Computed values

hexagonal RhAuO2 in P6_3/mmc, #194; HSE; calculated band gap 1.71 eV
TaIr5PtSn in P4/mmm; r²SCAN; formation energy -0.48 eV per atom
trigonal SrLi2SiO4 in P3_121, #152; DD-r2SCANH with spin-orbit coupling; excess of the least direct gap over the band gap by DD-r2SCANH 0.21 eV
orthorhombic ordered CuI0.5Br0.5 in Pnma, #62; r2SCAN+D4; density 5.67 g/cm³; energy above competing phases 31 meV/atom